## Pb3GeTe8 (P422)
optB86b-vdW results
electronic DOS in a window of about ±0.4 eV centered on the Fermi energy: 0.209 states/eV per atom

## B3GaAlSb5 (R3m)
HSE06 hybrid DFT results
theoretical bandgap energy: 0.3 eV

## monoclinic Ba1 Cd1 Zn1 (C2/m, monoclinic), fixed BaZnIn cell
HISS results
electronic DOS in a window of about ±0.2 eV centered on the Fermi energy: 0.562 states/eV per atom

## hexagonal Ru1 Si1 Y1 (P-6m2, hexagonal)
BEEF-vdW results
lowest zone-centre optic mode frequency (negative when imaginary): 110.9 cm-1

## orthorhombic Mg3 N3 W1 (Cmcm, orthorhombic)
DFT-LDA results
volume per atom: 11 Å3/atom

## tetragonal ordered PdNi2Zn2.5Cd0.5 (I4/mmm, tetragonal)
SevenNet-0 (machine-learned potential) results
ΔE_f: -0.3 eV per atom

## trigonal C3 Hf2 Nb1 (P-3m1, trigonal)
DFT (PBEsol) results
basal-plane ρλ: 14.16 10⁻¹⁶ Ω m²
c-axis resistivity–mean free path product: 13.19 10⁻¹⁶ Ω m²
ν_H: 0.199
longitudinal wave speed c_L in a polycrystal: 6.923 km s⁻¹
speed of sound (shear waves, polycrystal): 4.242 km s⁻¹
Θ_D (elastic): 612.8 K

## monoclinic Au1 Ba1 Sr1 (P2/m, monoclinic)
SevenNet-l3i5 (machine-learned potential) results
maximum zone-centre phonon frequency ω_max of the modelled cell: 109.6 cm-1
mixing energy relative to Ba2Au and Sr2Au in the P-3m1 structure: 5.980 meV per atom

## orthorhombic ordered Hf0.5Ti0.5S2 (Pmn21, orthorhombic)
MACE-MPA-0 (machine-learned potential) results
volume per atom: 22 Å3/atom

## GaAl2P3 (Imm2), +1% uniaxial strain along [100]
DFT (PBEsol) results
energy relative to the unstrained structure: 0.772 meV per atom
uniaxial stress (tension positive): 1.252 GPa

## KAgCdSeS (P-1)
DFT (PBEsol) results
theoretical minimum direct energy gap: 2.165 eV

## tetragonal Cr1 Lu2 O6 (I-42m, tetragonal)
rev-vdW-DF2+U results
electron band mass: 1.56 mₑ

## tetragonal ordered AgI0.75Br0.25 (I-42m, tetragonal)
r2SCAN meta-GGA results
electron band mass: 0.21 mₑ

## monoclinic Cd6 S1 Se3 Te2 (C2, monoclinic)
r2SCAN meta-GGA results
electron band mass: 0.10 mₑ

## Lu3AlC2F4 (Cm)
DFT (PBEsol) results
remark: doubtful
directionally averaged hole effective mass (harmonic mean): 0.946 mₑ

## beta-GaS (P63/mmc), +3% uniaxial strain along [11-20]
HSE06+D3 results
lowest zone-centre optic mode frequency (negative when imaginary): 17.63 cm-1

## rhombohedral ordered Cd0.2Zn0.8Se0.4Te0.6 (R3m, rhombohedral)
DFT-LDA results
remark: doubtful: the gap is so narrow that the bands may be crossed or inverted
theoretical minimum direct energy gap: 0.041 eV

## orthorhombic Ag1 Sn1 (Pmma, orthorhombic)
PBEsol+D3(BJ) results
remark: doubtful: it includes the strain energy of another functional's geometry
ΔE_f: 0.0 eV per atom

## orthorhombic Ba1 Cu1 In1 Sn2 (Imm2, orthorhombic), fixed BaPtInSn2 cell
GAM results
electronic DOS in a window of about ±0.2 eV centered on the Fermi energy: 0.331 states/eV per atom

## orthorhombic I4 Na3 Tl1 (Cmmm, orthorhombic)
DFT (PBEsol) results
total (electronic + ionic) dielectric constant: 10

## trigonal B3 In1 P3 Sb1 (P3m1, trigonal)
r²SCAN+rVV10 results
volume per atom: 16 Å3/atom

## monoclinic Fe5 Ru1 (C2/m, monoclinic)
optB86b-vdW results
remark: doubtful: it includes the strain energy of another functional's geometry
ΔE_f: 0.1 eV per atom

## tetragonal Ba1 F1 Sc1 Se2 (P4/mmm, tetragonal)
DFT (PBEsol) results
incompressibility: 67 GPa

## Ti4C3 (I4/mmm)
DFT (PBEsol) results
electron-phonon resistivity at 300 K: 30 uOhm cm